| Formula | Case | Theory | Remark | Thermochemical threshold energy at 0 K [eV] |
|---|---|---|---|---|
| gas-phase dissociative electron attachment e⁻ + PH(tBu) → PH + tBu⁻ | - | PBE0-D3(BJ)//ωB97X-D3(BJ) | not checked against measurements | 2.73 |
| reaction BiOF(g) + e⁻ → BiF⁻(g) + O(g) | - | ωB97M-V//ωB97X-D3(BJ) | not checked against measurements | 2.00 |
| reaction NbI5(g) + e⁻ → NbI4⁻(g) + I(g) | - | ωB97M-V//ωB97X-D3(BJ) | not checked against measurements; far from the other functionals | -2.17 |
| the gas-phase ion-pair formation e⁻ + GaMe(OiPr) → GaMe⁺ + OiPr⁻ + e⁻ | - | B2GP-PLYP-D3(BJ)//ωB97X-D3(BJ) | not checked against measurements | 8.45 |
| gas-phase ion-pair formation e⁻ + SiMe2(NMe2) → SiMe2⁺ + NMe2⁻ + e⁻ | - | PBE0-D3(BJ)//ωB97X-D3(BJ) | not checked against measurements | 10.13 |
| the gas-phase dissociative electron attachment e⁻ + MgCpH → MgH⁻ + Cp | - | CCSD(T)//ωB97X-D3(BJ) | not checked against measurements | 2.88 |
| the gas-phase dissociative electron attachment e⁻ + Be(OH)2 → Be(OH) + OH⁻ | - | CCSD(T)//ωB97X-D3(BJ) | not checked against measurements | 4.20 |
| the gas-phase dissociative ionization e⁻ + Ru(CO)3(PF3) → Ru(CO)3 + PF3⁺ + 2 e⁻ | - | ωB97M-V//ωB97X-D3(BJ) | not checked against measurements | 13.09 |
| ionizing electron–Cu(CO) collision yielding CO⁺ + Cu + 2e in the gas phase | - | B2GP-PLYP-D3(BJ)//ωB97X-D3(BJ) | not checked against measurements | 14.48 |
| the gas-phase dissociative electron attachment e⁻ + In(NCO) → In + NCO⁻ | - | CCSD(T)//ωB97X-D3(BJ) | not checked against measurements | 0.61 |
| gas-phase dissociative electron attachment e⁻ + SiMe2Br → SiMeBr⁻ + CH3 | - | B2GP-PLYP-D3(BJ)//ωB97X-D3(BJ) | not checked against measurements | 1.43 |
| gas-phase dissociative electron attachment e⁻ + IrCp(NCMe) → Ir(NCMe) + Cp⁻ | NCMe: acetonitrile | ωB97M-V//ωB97X-D3(BJ) | not checked against measurements | 1.66 |
| the gas-phase ion-pair formation e⁻ + AsHMe → AsMe⁺ + H⁻ + e⁻ | - | PBE0-D3(BJ)//ωB97X-D3(BJ) | not checked against measurements | 10.85 |
| electron-impact ion-pair formation from gas-phase Ba(OH) giving Ba⁺ + OH⁻ | - | PBE0-D3(BJ)//ωB97X-D3(BJ) | not checked against measurements | 8.08 |
| reaction VO2F(g) + e⁻ → VOF(g) + O⁻(g) | - | PBE0-D3(BJ)//ωB97X-D3(BJ) | not checked against measurements | 3.82 |
| gas-phase dissociative ionization e⁻ + isoprene → CH3CCH2⁺ + C2H3 + 2 e⁻ | parent molecule: 2-methyl-1,3-butadiene | r2SCAN-D4//ωB97X-D3(BJ) | - | 11.98 |